Simulation summary

Calculations on a neutral selenium vacancy defect (Vac_Se) (site 1 of 3) in ordered Bi2Se1.5Te1.5 [Cm] (30-atom supercell, referenced to the pure elements) with optB88-vdW (remark: doubtful: it includes the strain energy of another functional's geometry) yield a defect formation enthalpy ΔH_f of 2.02 eV.

With PBE+D3(BJ), we obtain for ordered WSe1.5Te0.5 [P21/m] a conduction-band effective mass of 0.54 m0.

With HSE06@PBE, we obtain for a neutral Se vacancy (site 6 of 6) in Ga5Al3Se6S2 [P3m1] (48-atom cell) a theoretical largest energy gap near the Fermi level of 1.171 eV and a theoretical HOMO-LUMO gap of 1.171 eV.

With PBE, we obtain for ZrTi3O8 [Cmmm] an average volume per atom of 11.2 Å^3/atom.